Simulation summary

| crystal | system | theory | remark | result |
|---|---|---|---|---|
| amorphous oxide of Ga and Zn in the atomic ratio 1:2 | Zn atom (bonded to 4 O; 2.74 Å from the defect) at interstitial H (charge -1; as H on metal; nearest metals Zn at 1.6 Å, Zn at 2.0 Å, Zn at 2.7 Å, Zn at 2.9 Å and Zn at 3.0 Å) | LAK on r2SCAN geometries | such values missed their lab check; a learned potential made the glass; usually not the lowest form at this charge; includes a lasting rearrangement of the glass | quadrupole coupling C_Q of ⁶⁷Zn 29.7 MHz |
| amorphous In-Ga-Zn oxide (In:Ga:Zn = 2:1:3) | Zn atom (bonded to 4 O; 3.73 Å from the defect) (the lower in coupling of 2 such) at interstitial H (charge -1; as H on metal; nearest metals Ga at 1.6 Å, In at 1.9 Å, Zn at 2.7 Å, Zn at 3.0 Å and Ga at 3.2 Å) | DFT (r2SCAN) | such values missed their lab check; a learned potential made the glass; usually not the lowest form at this charge; the sign means little, as η is near 1 | quadrupole coupling C_Q of ⁶⁷Zn -25.7 MHz; field-gradient asymmetry η 0.97 |
| amorphous In-Zn oxide (In:Zn = 1:2) | Zn atom (bonded to 3 O and 1 H; to 4 O without the defect; 1.83 Å from the defect) at an O vacancy holding one H (charge +1; as H on metal; the missing O was bonded to 4 Zn; nearest metals Zn at 1.9 Å, Zn at 1.9 Å, Zn at 2.4 Å, Zn at 3.1 Å and Zn at 3.2 Å) | LAK on r2SCAN geometries | such values missed their lab check; a learned potential made the glass | quadrupole coupling C_Q of ⁶⁷Zn -25.4 MHz |
| amorphous oxide of Ga and Zn in the atomic ratio 1:1 | Zn atom (bonded to 3 O and 1 H; to 4 O without the defect; 1.90 Å from the defect) at an O vacancy holding one H (charge -1; as H on metal; the missing O was bonded to 2 Ga and 2 Zn; nearest metals Ga at 1.1 Å, Ga at 1.7 Å, Zn at 2.3 Å, Zn at 2.4 Å and Zn at 3.5 Å) | LAK on r2SCAN geometries | such values missed their lab check; a learned potential made the glass; metals trap two of the electrons | quadrupole coupling C_Q of ⁶⁷Zn 39.3 MHz |
| amorphous Ga-Zn oxide (Ga:Zn = 1:5) | Zn atom (bonded to 3 O and 1 H; to 4 O without the defect; 1.65 Å from the defect) at an O vacancy holding one H (charge -1; as H on metal; the missing O was bonded to 4 Zn; nearest metals Zn at 1.9 Å, Zn at 2.0 Å, Zn at 2.1 Å, Zn at 2.2 Å and Zn at 3.4 Å) | HSE06 on r2SCAN geometries | such values missed their lab check; a learned potential made the glass; it may ionize in a larger cell; metals trap two of the electrons, and in HSE06 such forms are almost never as stable as charge +1; the sign means little, as η is near 1 | quadrupole coupling C_Q of ⁶⁷Zn 15.1 MHz |
| amorphous oxide of In and Zn in the atomic ratio 1:5 | Zn atom (bonded to 4 O at 1.92 to 2.02 Å) (the higher in coupling of 2 such), melt-quench model no. 5, without defects | r2SCAN with semicore states | such values missed their lab check; a learned potential made the glass | quadrupole coupling C_Q of ⁶⁷Zn -15.9 MHz |
| amorphous mixed oxide of indium, gallium and zinc in the atomic proportions 1:1:4 | Zn atom (bonded to 4 O at 1.92 to 2.06 Å), melt-quench model no. 6, without defects | r2SCAN with semicore states | such values missed their lab check; a learned potential made the glass | quadrupole coupling C_Q of ⁶⁷Zn 18.4 MHz |